DFT results

When HfCo3B (Pm-3m) is calculated with r2SCAN, the wavelength (dip in reflectance) is 620 nm and the reflectance (dip in reflectance) is 48 %. We ran r²SCAN+U on RhFe$_2$Sr$_3$O$_9$ (P4/mmm) and found that its wavelength (dip in reflectance) is 470 nm and its reflectance (dip in reflectance) is 22 %. We ran r2SCAN on ScPd2AgGa2 (P-3m1) and found that its wavelength (dip in reflectance) is 420 nm and its reflectance (dip in reflectance) is 40 %. When Rh$_5$TiP (P4/mmm) is calculated with r2SCAN, the wavelength (dip in reflectance) is 600 nm and the reflectance (dip in reflectance) is 53 %. When Ru3GaAl2 (Cmmm) is calculated with r2SCAN, the wavelength (dip in reflectance) is 560 nm and the reflectance (dip in reflectance) is 23 %. When BiGaAu$_2$ (R-3m) is calculated with r2SCAN, the wavelength (dip in reflectance) is 420 nm and the reflectance (dip in reflectance) is 70 %. We ran r2SCAN on Ag$_3$SrO$_4$ (Pm-3n) and found that its wavelength (dip in reflectance) is 710 nm and its reflectance (dip in reflectance) is 4 %. We ran r2SCAN on ZnPtCaSi$_2$ (I-4m2) and found that its wavelength (dip in reflectance) is 670 nm and its reflectance (dip in reflectance) is 35 %. When MgAuZn (P63/mmc) is calculated with r2SCAN, the wavelength (dip in reflectance) is 490 nm and the reflectance (dip in reflectance) is 61 %. We ran r2SCAN on Rh$_5$ZrSc$_2$B$_2$ (P4/mbm) and found that its wavelength (dip in reflectance) is 520 nm and its reflectance (dip in reflectance) is 44 %. When Ho2InGe2 (P4/mbm) is calculated with r2SCAN, the wavelength (dip in reflectance) is 530 nm and the reflectance (dip in reflectance) is 49 %. When Al$_2$Ga$_2$MgLa (P-3m1) is calculated with r2SCAN, the wavelength (dip in reflectance) is 470 nm and the reflectance (dip in reflectance) is 57 %. When La$_4$COS$_2$ (P2/m) is calculated with r2SCAN, the wavelength (dip in reflectance) is 540 nm and the reflectance (dip in reflectance) is 17 %. We ran r²SCAN+rVV10 on BiAm$_2$ (I4/mmm) and found that its wavelength (dip in reflectance) is 670 nm and its reflectance (dip in reflectance) is 33 %. When BiSnCa$_2$ (P4/mmm) is calculated with r²SCAN+rVV10, the wavelength (dip in reflectance) is 490 nm and the reflectance (dip in reflectance) is 35 %. We ran r2SCAN on Ga$_6$CuBa (P4/mmm) and found that its wavelength (dip in reflectance) is 630 nm and its reflectance (dip in reflectance) is 56 %.